Q: What does rVV10 give for C8H14O4 [P1] (-1% biaxial strain in the (010) plane) (remark: doubtful: the cell may not be fully relaxed)?
A: The harmonic mean of the directional hole effective masses is 4.445 m_0.

Task: estimate the mBJ result for beta-NaFeO2-type zinc germanium nitride (+2.25% uniaxial strain along [100], other dimensions held).
Answer: harmonic mean of the directional hole effective masses 0.629 m_0

Task: estimate the r²SCAN result for double perovskite Ca₂CoTeO₆ (spins ferromagnetic) (remark: doubtful).
Answer: harmonic mean of the directional hole effective masses 6.950 m_0

Q: What does GGA-PBEsol give for Nb2SbO7F [Cmmm] (+3% biaxial strain in the (001) plane)?
A: The harmonic mean of the directional hole effective masses is 2.444 m_0, the E_strained − E_unstrained is 32.78 meV per atom and the direction-averaged in-plane stress σip (positive for tension) is 13.83 GPa.

Task: estimate the r²SCAN result for Y₃InAlN₅ [R3m, No. 160] (on the lattice of Sc3InAlN5).
Answer: harmonic mean of the directional hole effective masses 0.674 m_0

Task: estimate the GGA-PBEsol result for Zn2HfZrN4 [P2/m] (remark: doubtful).
Answer: harmonic mean of the directional hole effective masses 0.590 m_0

Task: estimate the GGA-PBEsol result for Sr₂SnO₄ (strontium orthostannate) [P4₂/ncm, No. 138] (+2.4% biaxial strain in the (001) plane).
Answer: harmonic mean of the directional hole effective masses 6.960 m_0, E_strained − E_unstrained 8.461 meV per atom and direction-averaged in-plane stress σip (positive for tension) 3.865 GPa

Task: estimate the r²SCAN result for FePb₂C₆P₆ [P-3, No. 147] (remark: doubtful).
Answer: harmonic mean of the directional hole effective masses 0.805 m_0

Task: estimate the MVS result for SrHOF [P6₃mc, No. 186] (remark: doubtful).
Answer: harmonic mean of the directional hole effective masses 7.271 m_0

Task: estimate the HSE06+D3 result for H₃PO₄ (phosphoric acid) [Cm, No. 8] (at 4 GPa) (remark: doubtful).
Answer: harmonic mean of the directional hole effective masses 2.607 m_0

Task: estimate the r²SCAN result for LaBi₂O₄Cl [P4/mmm, No. 123] (-0.5% biaxial strain in the (001) plane).
Answer: harmonic mean of the directional hole effective masses 1.018 m_0, median of the optical transition energies 6.741 eV, E_strained − E_unstrained 0.737 meV per atom and direction-averaged in-plane stress σip (positive for tension) -1.102 GPa

Task: estimate the r²SCAN result for Ta₂MoO₈ [Cmm2, No. 35] (+4.5% shear strain between [010] and [001]) (remark: doubtful: the cells may differ in a second way, such as a distortion that only some of them made, so their differences needn't come from the stated change).
Answer: harmonic mean of the directional hole effective masses 2.414 m_0 and E_strained − E_unstrained 4.223 meV per atom

Q: What does GGA-PBEsol give for ordered In₀.₂₅Al₀.₇₅As₀.₅P₀.₅ [P3m1, No. 156] (-0.5% uniaxial strain along [11-20])?
A: The harmonic mean of the directional hole effective masses is 0.313 m_0, the E_strained − E_unstrained is 0.204 meV per atom and the uniaxial stress (+ tensile, − compressive) is -0.522 GPa.

Task: estimate the mBJ result for ordered LiSrAs₀.₇₅P₀.₂₅ [Pm, No. 6] (at 2 GPa).
Answer: harmonic mean of the directional hole effective masses 0.418 m_0

Task: estimate the SOGGA result for LiCoSi₂O₆ [R3, No. 146] (remark: doubtful).
Answer: harmonic mean of the directional hole effective masses 4.677 m_0

Task: estimate the SCAN result for BaAl2TiO6 [R32].
Answer: harmonic mean of the directional hole effective masses 1.034 m_0